Calculated properties

thermal ALD of CoSi2 on Si-terminated CoSi2(111) from Co(acac)3, then Si2Cl6, then H2, doses: 10 Pa for 2 s then 100 Pa for 10 s then 100 Pa for 10 s, with 5 s purges, acac: acetylacetonate by a mean-field microkinetic model on r2SCAN+rVV10//rev-vdW-DF2 (worse than guessing on published processes) (remark: this model missed its lab check; growth from the precursor alone may be false; the model has no sink for the precursor's carbon, so any that stays limits growth; no growth of CoSi2, with solid SiO2 favoured; that may be false, as this functional puts deposition too far uphill) → net Co growth per cycle (200 °C) 0.014 atoms/nm², net Si growth per cycle (200 °C) 0.013 atoms/nm²